| formula | space group | system | observed | functional | result |
|---|---|---|---|---|---|
| CdTe(110) | - | 9.2-Å-thick slab | CdTe (zinc blende, F-43m): electron affinity 4.3 eV | PBEsol | electron affinity 3.8 eV |
| HfSiO4(110) | F-43m | 11.7-Å-thick slab | - | HSE06@PBE | ionization potential 6.8 eV |